First-principles data

formula	symmetry	method	remark	result
HfSr2O4	Pbam, no. 55	r2SCAN	-	calculated band gap 3.96 eV
Ga2ZnCu3	P4/mmm, no. 123	r²SCAN+SOC	doubtful: it includes the strain energy of another functional's geometry	formation energy -0.04 eV per atom